DFT results

When the La3N2S(11-20) surface in P-3m1 (7.6 Å thick film) is calculated with r2SCAN, the work function Φ is 2.64 eV.

When tin at the germanium position (Sn_Ge) in CoNi3GeSi3 in R3 (substituted fraction x = 1/4) is calculated with PET-MAD-S 1.6 (machine-learned potential), the energy of substitution is 0.93 eV.

When zirconium at the copper position (Zr_Cu) (site 1 of 2) in Cu2ZnSnS4 in I-4 (substituted fraction x = 1/8) is calculated with r²SCAN-L (remark: doubtful: it includes the strain energy of another functional's geometry), the energy of substitution is -0.17 eV.

When the AgZnGa(11-20) surface in P3m1 (8.8 Å thick film) is calculated with OFR2, the DOS near EF (about ±0.2 eV) is 0.304 states/eV per atom.

When Sb substituting for Nb (3-fold site) in LiBa5Nb4O15 in R-3m (1 in 4) is calculated with r2SCAN, the energy of substitution is 5.31 eV.

When the Pd3NiSb8(0001) surface in R-3 (11.1 Å thick film) is calculated with r2SCAN, the average nearest-neighbour interatomic distance is 2.640 Å, the film thickness (nucleus to nucleus) is 10.12 Å and the shortest nearest-neighbor distance is 2.556 Å.

We ran HSE06+D3 on TiN3Cl3 in P-1 and found that its theoretical widest band gap in the vicinity of the Fermi level is 3.688 eV and its theoretical E_LUMO − E_HOMO is 3.688 eV.

When the (11-20) surface of MgHgZn2S4 in R3m (5.9 Å film) is calculated with PET-OMat-S (machine-learned potential), the surface energy per unit area is 0.34 J/m^2.

When TaPt2Se6 in P-3m1 is calculated with vdW-DF3-opt1, the DOS near EF (about ±0.4 eV) is 0.285 states/eV per atom.

When HfPo in Fm-3m is calculated with GAM, the theoretical band gap Eg is 0.00 eV.

When a (001) film of InSn2 (about 7 Å thick, with Pb for the outermost Sn) is calculated with vdW-DF3-opt1, the theoretical band gap Eg is 0.00 eV.

When Mg3HfTi2Pd6 in Cmmm is calculated with PBEsol, the DOS near EF (about ±0.4 eV) is 0.856 states/eV per atom and the frequency of the highest optical mode at Γ in the computed cell is 267.4 cm⁻¹.

When K2Cu2SiC3 in I4mm is calculated with rVV10 (remark: doubtful: it includes the strain energy of another functional's geometry), the mixing enthalpy with respect to P4/mmm KCuC2 and P4/mmm KCuSi2 is 137.7 meV per atom.

We ran r2SCAN on a neutral N interstitial in Pt3Ag4 in R3 (28-atom cell, Ag-rich) and found that its E_f is 2.35 eV.

When In2Se2S3 in C2/m is calculated with r²SCAN+D3(BJ), the atomic volume is 25.1 Å^3/atom.

When ScIr2Ga7 in Fmmm is calculated with r2SCAN, the DOS near EF (about ±0.4 eV) is 0.401 states/eV per atom.